CrNi2Rh (space group P4/mmm) was studied in AM05, where its electronic DOS in a window of about ±0.4 eV centered on the Fermi energy equals 1.305 states/eV per atom, its degree of spin polarisation around EF equals 52.99 % and its highest spin moment of any atom equals 1.996 μ_B.